Computed values

PET-OMat-S (machine-learned potential) predicts that ordered Cd0.625Hg0.375S in P3m1 (ordered P3m1 structure with 25% unlike-atom pairs) has a volume of 26.5 Å^3/atom.

MACE-MPA-0 (machine-learned potential) gives Pt2PdBaO6 in Cmmm (remark: without LO-TO splitting) a maximum zone-center phonon frequency (no LO-TO splitting) of 562 1/cm.

DFT (r2SCAN) gives MnCsFrF5 in Pmmm (remark: doubtful) an electron effective mass m* of 8.40 m₀.

CAM-B3LYP predicts that SnPbTeSe in Pmm2 (uniaxially strained by -1.5% along [100], zero transverse strain) has a computed energy gap of 2.64 eV.

DFT (r2SCAN) gives GaCaGe in P6_3/mmc (at the lattice parameters of CaGaPb) a computed energy gap of 0.00 eV.

HLE16 predicts that NbCuO3 in P2_1/c ((001) plane strained biaxially by -2%) has an optical absorption threshold at 10 per micron of 1.590 eV, a reflectance at 589 nm of 32.05 %, a refractive index at 589 nm of 3.059, a k (589 nm) of 1.238, a refractive index at 193 nm of 1.435 and a k (193 nm) of 1.332.

HSE12 gives Pb2Ca2SbBiSe in I4mm a computed min. direct gap of 0.999 eV.

DFT (PBEsol) predicts that Ni3PtFe2 in P4/mmm ((001) plane strained biaxially by -2.4%) has an electronic density of states near the Fermi level (within about 0.2 eV) of 0.983 states/eV per atom, a spin polarisation in the vicinity of the Fermi level of -42.87 %, a maximum spin magnetic moment on a single atom of 2.610 μB, an elastic strain energy of 13.91 meV per atom and an average of the two in-plane principal stresses (tension taken as positive) of -8.749 GPa.